Computed values

bond scission of adsorbed Al(C2H5)3F that gives Al(C2H5)2F* and C2H5* on the Al-terminated (100) surface of RuAl by optB88-vdW//rev-vdW-DF2 (remark: this method puts whole depositions too far uphill) => reaction energy with each species adsorbed separately -0.35 eV
reaction ZnBr2(g) + e⁻ → ZnBr(g) + Br⁻(g) by r²SCAN-D4//ωB97X-D3(BJ) (remark: not checked against measurements) => thermochemical threshold at 0 K 0.50 eV
c-boron nitride, vacant B site, charge -2, spin 1/2, about C3v symmetry, nucleus: N with 4 B at 1.56 to 1.59 Å, 2.44 Å from the atom with the most spin, mean of 3 alike by HSE06 => nitrogen-14 hyperfine interaction tensor eigenvalue closest to zero 5.80 MHz, ¹⁴N HFC principal value Aii (second largest in magnitude) 5.88 MHz, A(¹⁴N) principal value (largest in magnitude) 13.5 MHz, core spin-polarisation contribution to the ¹⁴N Fermi contact term -2.30 MHz
H2 adsorbed on Si0.5Ge0.5(100)-(2×1), with one H on each dimer atom, coverage 0.82 per nm², intact by rev-vdW-DF2//r²SCAN+rVV10 (remark: not checked against measurements; has an imaginary mode, so may not be a minimum; one random arrangement of the alloy) => energy of adsorption, negative when adsorption is favorable -0.05 eV
Langmuir–Hinshelwood step Ni(CH2CHCH2)2* + H* → Ni(CH2CHCH2)* + CH3CHCH2* on the Ni-terminated (100) face of δ-Ni2Si (lattice parameters b < a < c) by RPBE//rev-vdW-DF2 (remark: the barrier may be far too high, as the path may not begin at the reactant's lowest pose) => activation energy relative to the separately adsorbed reactants 0.66 eV
cubic aluminum (Fm-3m), Mo_Al + N_i defect complex, 108-site supercell, pair distance 2.12 Å, no shared host neighbors, N coordinated to 3 Al by r2SCAN => excess relaxation volume of the pair over the two separated defects combined 2.3 Å³, greatest distance moved by a host atom 0.15 angstrom, Mo Bader charge -1.48 e, shortest molybdenum-aluminum distance 2.68 angstrom, distance of the molybdenum atom from its nominal lattice position 0.17 angstrom, N Bader charge -2.24 e
4H-SiC (P63mc), S on C's site, 4H polytype, hexagonal (h) C site, neutral by PBEsol (partly with r²SCAN force constants) + T-matrix (remark: not checked against measurements; from a small supercell, whose images affect the defect strongly) => ν_res for phonon scattering 5.9 THz
amorphous InGaZnO4, In atom (neighbours O at 2.05, 2.11, 2.15, 2.17 and 2.20 Å; nearest metal Zn at 3.01 Å; 2.26 Å from the defect) at an O vacancy (charge +2; the missing O was bonded to 2 In, 1 Ga and 1 Zn; nearest metals In at 2.3 Å, In at 2.3 Å, Zn at 2.5 Å, Ga at 2.9 Å and Ga at 3.2 Å) by r2SCAN (remark: not checked against measurements; a learned potential made the glass; without the cell's charged background, about 0.2 eV higher per unit of positive charge; with the core hole its sign may differ) => ΔEB(In 1s, initial state) with respect to the pristine-film In average 0.51 eV, initial-state ΔBE(In 1s) vs. the same atom without the defect 0.63 eV
amorphous SiO2 surface with an OH density of 4.1 nm⁻², reaction C2H3O2* + H2 → AcOH + H* at a full inhibitor layer of acetic acid (bound by AcOH + OH* → C2H3O2* + H2O; 3.4 per nm²), supercell area 1.45 nm², p_gas = 10 Pa by transition-state theory on ωB97M-V//r²SCAN+rVV10 (remark: r2SCAN+rVV10 missed its lab check on layers' densities and losses; one patch of a glass that a learned potential made; the loss may only thin the layer; the slab has a lower form) => log₁₀ of the net reaction rate per surface site (s⁻¹) at 150 °C, side reactions ignored -19.7, log₁₀ of the net reaction rate per surface site (s⁻¹) at 250 °C, side reactions ignored -15.5, log₁₀ of the net reaction rate per surface site (s⁻¹) at 350 °C, side reactions ignored -12.7, log₁₀ of the net reaction rate per surface site (s⁻¹) at 450 °C, side reactions ignored -10.7
gas-phase dissociative electron attachment e⁻ + InCl2(OtBu) → InCl(OtBu)⁻ + Cl by r²SCAN-D4//ωB97X-D3(BJ) (remark: not checked against measurements) => thermochemical threshold at 0 K 0.82 eV
model native oxide of W: a-WO3, 4.1 OH nm⁻², reaction [C2H3O2]* + Hf(NMe2)4 → NMe2* + [C2H3O2]Hf(NMe2)3 (Hf(NMe2)4 = tetrakis(dimethylamido)hafnium) at a full inhibitor layer of acetic acid (bound by AcOH + OH* → C2H3O2* + H2O; 3.4 per nm²), supercell area 1.46 nm², p_gas = 10 Pa by transition-state theory on rev-vdW-DF2//r²SCAN+rVV10 (remark: not checked against measurements; from a constrained structure, not a true saddle; may be too low, as electrons probably enter the slab's coarsely sampled conduction band; one patch of a glass that a learned potential made; with estimated vibrations) => log10[k(250 °C)/s⁻¹] for the adsorbed precursor state reacting -5.8
a 2-atom Ag cluster on bare GaAs(110), lowest form found, unreacted with the surface by PBEsol (remark: the same calculation in r2SCAN+rVV10 missed its lab check) => Eb = [n E_adatom/slab − E_cluster/slab − (n − 1) E_slab]/n 0.45 eV, adatom detachment energy (one atom, final state an isolated adatom) 0.91 eV, formation energy per atom with respect to bulk metal 0.75 eV, average binding energy per atom of the supported cluster, free-atom reference (positive = bound) 2.34 eV
β-Si3N4(0001) (6.0 OH/nm², 6.0 NH/nm²), ordered monolayer of the silanetriol C2H8O3Si (O-H* + R-Si(OH)3 → O-Si(OH)2R* + H2O, R = ethyl), molecular coverage 2 nm⁻², 1 per periodic cell by rev-vdW-DF2 (remark: this kind of calculation missed its lab check; such changes were mostly too negative; the silanes aren't cross-linked) => work function shift relative to the uncoated surface, from the vacuum potential step in the absence of band bending -0.82 eV
Ag-substituted (112)[1-10] STGB (Mo site) of C11b MoSi2, solute concentration per unit boundary area: 2.44 nm⁻² by r2SCAN => minimum Ag-Si internuclear distance 2.61 angstrom, q_Bader(Ag solute) -0.07 e, normal expansion relative to the clean grain boundary 0.16 angstrom
GaEt3 adsorbed on hydroxylated rutile SnO2(110), with 4.7 terminal OH and 4.7 bridging OH per nm², molecular adsorption, coverage 0.78 nm⁻² by r²SCAN+rVV10 (remark: the gap nearly closes, so it's sensitive to the cell and method; at best metastable, as a reacted form is lower in r2SCAN+rVV10) => surface distortion energy 0.19 eV, deformation energy of the adsorbate 0.21 eV, interaction energy between the deformed adsorbate and the deformed surface -1.43 eV, change in nonlocal dispersion energy on adsorption -0.53 eV
amorphous 4:1:1 indium-gallium-zinc oxide, O atom (bonded to 3 In at 2.05 to 2.22 Å), no defects, quench #2 by r2SCAN (remark: such values missed their lab check; a learned potential made the glass) => ¹⁷O C_Q 5.63 MHz, quadrupolar asymmetry parameter ηQ 0.47
amorphous In-Ga-Zn oxide (In:Ga:Zn = 10:1:1), In atom (bonded to 5 O; 2.86 Å from the defect) at an O vacancy (charge +2; the missing O was bonded to 3 In; nearest metals In at 2.4 Å, In at 2.6 Å, In at 2.9 Å, In at 2.9 Å and Zn at 3.2 Å) by r2SCAN (remark: such values missed their lab check, which had only other elements; a learned potential made the glass) => C_Q(¹¹⁵In) 129 MHz, quadrupolar asymmetry parameter ηQ 0.26
a free-standing (111) film of 2 cation layers cut from polar orthorhombic (Pca21) ZrO2, polar axis c, bare by r²SCAN on r²SCAN+rVV10 geometries (remark: not checked against measurements) => relative energy of the parent bulk polymorph, referenced to bulk monoclinic P21/c 50.0 meV per cation, vacuum level difference between the polar faces (positive minus negative) -0.35 eV
gaseous Zr(vinyl)(OMe)3, name: trimethoxo(vinyl)zirconium by ωB97M-V//ωB97X-D3(BJ) => C 2p character of the orbital vacated on vertical ionization 56 %, H 1s character of the orbital vacated on vertical ionization 15 %, Zr 4d character of the orbital vacated on vertical ionization 10 %, O 2p character of the orbital vacated on vertical ionization 6 %, C 2s character of the orbital vacated on vertical ionization 5 %, hole-orbital RMS radius (vertical ionisation) 1.7 angstrom
the reaction Ru(acac)2(CO)2* → Ru(acac)2(CO)* + CO* on Ru(0001) precovered with 1.3 acac per nm², 1.59 nm² cell, acac: acetylacetonate by optB88-vdW//rev-vdW-DF2 (remark: the same calculation in rev-vdW-DF2 missed its lab check on clean surfaces' barriers) => intrinsic activation energy of the surface step, from the adsorbed reactant 0.41 eV, transition-state destabilization relative to the clean surface, both energies referenced to the gas (positive = less stable) 0.19 eV
the reactant complex of the gas-phase reaction HF + Si(NH2)(OSiH3)3 → NH3 + SiF(OSiH3)3, singlet; second reactant: a molecular model of an amino group on oxide; surface modeled: silicon oxynitride by ωB97X-D3(BJ) => length of the H–F bond that is cleaved in the reaction 0.97 angstrom, Mayer bond order of the H–F bond broken in the reaction 0.83, length of the Si–N bond that is cleaved in the reaction 1.74 angstrom, Mayer bond order of the Si–N bond broken in the reaction 1.14, hydrogen–nitrogen distance for the bond that the reaction forms 1.65 angstrom, H–N Mayer BO (bond made in the reaction) 0.15
initially clean α-Al2O3(0001) surface with 2.9 O atoms per nm² each replaced by 2 Cl, reaction O(surface) + Cl2(g) → 2 Cl(surface) + 1/2 O2(g), simulation cell with a 1.37 nm² cross-section parallel to the surface by HSE06//r²SCAN+rVV10 (remark: not checked against measurements) => ΔEr averaged over coverage from 0 to this value -0.70 eV
bare TiN(100), tricarbonyl(trimethylenemethane)ruthenium adsorbed on a full inhibitor layer of benzenethiol (bound by PhSH → C6H5S* + ½ H2; 2.8 per nm²), less one molecule per cell,, 1.78 nm² cell by transition-state theory on r²SCAN+rVV10 (remark: not checked against measurements; its electronic state is in doubt; with estimated vibrations) => Arrhenius parameter Ea of molecular desorption at 250 °C 1.05 eV, log10 of the prefactor of molecular desorption in s⁻¹ at 250 °C 19.3, log10 of the rate constant for non-dissociative desorption in s⁻¹ at 150 °C 6.8, log10 of the rate constant for non-dissociative desorption in s⁻¹ at 250 °C 9.2, log10 of the rate constant for non-dissociative desorption in s⁻¹ at 350 °C 10.8
SiH2F2(ads) on W(110) by rev-vdW-DF2 (remark: this method missed its lab check on binding energies) => harmonic ΔG_ads at 200 °C, 10 Pa -1.04 eV, harmonic ΔG_ads at 300 °C, 10 Pa -0.79 eV, harmonic ΔG_ads at 400 °C, 10 Pa -0.54 eV